Computed values

monoclinic FeCo₃Pt [P2₁/m, no. 11] (+1.5% (001) biaxial strain, out-of-plane dimension fixed) was studied in DFT-PBEsol, where its magnetic moment equals 1.62 μB/atom.

Within DFT-PBEsol, HfMnCoPt [Pmmm] (on the lattice of VMnCoPt) is found to have a magnetic moment of 0.45 μB/atom.

Within rVV10, VSnS3Se [P3m1] is found to have a magnetic moment of 0.18 μB/atom.

Within SOGGA, tetragonal CoPt₇ [I4/mmm, no. 139] (+1.6% (001) biaxial strain, out-of-plane dimension fixed) is found to have a magnetic moment of 0.46 μB/atom.

Within DFT-PBEsol, tetragonal Pu₂Rh₂In [P4/mbm, no. 127] (+3% shear deformation between [110] and [001]) is found to have a magnetic moment of 1.96 μB/atom.

D019 MoCo₃ (uniaxial [11̄00] strain of -3%) was studied in DFT-PBEsol, where its magnetic moment equals 0.18 μB/atom.

orthorhombic MnFe₃PdNi₃ [Imm2, no. 44] was studied in DFT-r2SCAN, where its magnetic moment equals 1.90 μB/atom.

MnPd3Ag4 [Immm] (spins alternating (110) planes) was studied in DFT-r2SCAN, where its magnetic moment equals 0.00 μB/atom.

monoclinic CrGeF₄ [C2/c, no. 15] was studied in DFT-HSE06 (remark: not the ground state), where its magnetic moment equals 0.67 μB/atom.

tetragonal Bi₂FeAlO₆ [P4/mmm, no. 123] was studied in DFT-PBEsol, where its magnetic moment equals 0.13 μB/atom.

Cr4TlGa [P4/nmm] was studied in r2SCAN+rVV10 (remark: doubtful), where its magnetic moment equals 0.03 μB/atom.

cubic TiTaMn₄ [F4̄3m, no. 216] was studied in rev-vdW-DF2, where its magnetic moment equals 0.44 μB/atom.